OFR2 predicts that NaLi3PtO4 (Cm) (remark: doubtful: it includes the strain energy of another functional's geometry) has an energy relative to the composition-weighted average of Li4PtO4 and Na4PtO4 in their I4/m forms of 35.80 meV atom⁻¹.